Calculated properties

We ran r2SCAN meta-GGA on the (11-20) surface of MoPd3 [R-3m] (5.5 Å film) and found that its surface energy is 1.88 J/m2. We ran DFT-LDA on a neutral aluminum-on-gallium antisite in trigonal AlGaInN3 [P3m1] (24-atom cell, from the pure elements) (remark: doubtful: it includes the strain energy of another functional's geometry) and found that its formation energy is -1.81 eV. We ran r2SCAN meta-GGA on a neutral Cu-on-Co antisite (next to 10 Co and 2 Cu) in Co8Cu [I4/mmm] (27-atom cell, Cu-rich) and found that its formation energy is 0.39 eV. When the (100) surface of IrF4 [Fdd2] (11.7 Å film) is calculated with HISS, the electron affinity is 6.46 eV. We ran r2SCAN meta-GGA on a niobium-for-cobalt substitution in cubic AlCo2Ta [Fm-3m] (1 in 16) and found that its lattice constant a is 5.963 Å, its mean distance from the doped site to its 8 nearest neighbours is 2.649 Å and its change in volume per atom is 2.118 %. When a film, in (11-20) orientation, of NiCo2Ir (about 8 Å thick) is calculated with TM, the net magnetic moment is 1.22 μB/atom. When the (110) tetragonal CuNi2Ru2 surface [I4/mmm] (3.7 Å film) is calculated with HSE06 hybrid DFT (remark: doubtful: it includes the strain energy of another functional's geometry), the surface energy is 2.41 J/m2. We ran DFT (PBEsol) on rhombohedral GaYSe2 [R-3m] and found that its formation energy is -1.27 eV/atom. When orthorhombic GaIn3ScN5 [Imm2] is calculated with HISS, the theoretical band gap is 1.98 eV. We ran HSE06 hybrid DFT on monoclinic Ag3ScAsPO8 [Cm] and found that its volume is 13.2 Å³/atom. When a tin-for-antimony substitution in monoclinic In3P2Sb [P21] (1 in 4) is calculated with DFT-LDA (remark: doubtful: it includes the strain energy of another functional's geometry), the substitution energy is 0.54 eV. When the (110) monoclinic In2ZnPd8 surface [C2/m] (7.8 Å film) is calculated with HSE06 hybrid DFT, the work function is 4.43 eV. When Zr5NbB3C2 [C2/m] is calculated with r2SCAN meta-GGA, the density of states within about 0.4 eV of the Fermi level is 0.353 states/eV per atom and the energy of mixing from Zr5NbC5 and Zr5NbB5 in the C2/m structure is -35.65 meV/atom. When a molybdenum-for-manganese substitution in monoclinic Au7Mn [C2/m] (1 in 4) is calculated with DFT-LDA, the density of states within about 0.4 eV of the Fermi level is 0.402 states/eV per atom, the spin polarisation near the Fermi level is -14.08 %, the net spin moment of the cell is 13.52 μB and the largest spin moment on one atom is 3.877 μB. We ran PET-OMat-S (machine-learned potential) on monoclinic SnGe3Si9C [Cm] and found that its transverse speed of sound in a polycrystal is 3.830 km/s and its elastic Debye temperature is 464.7 K. When a neutral Cr vacancy in Na2CrO4 [I-42m] (28-atom cell) is calculated with r2SCAN meta-GGA, the net spin moment of the cell is 6 μB and the largest spin moment on one atom is 1.427 μB.